Crystal  System  Method  Remark  Nuclear quadrupole coupling constant C_Q of ⁷¹Ga [MHz]  Asymmetry parameter η of the electric field gradient tensor
amorphous InGaZnO4 of low density (5.53 g/cm³)  Ga atom (bonded to 4 O at 1.83 to 1.86 Å), defect-free, quenched sample 1  r²SCAN  such values missed their lab check; a learned potential made the glass  12.6  0.26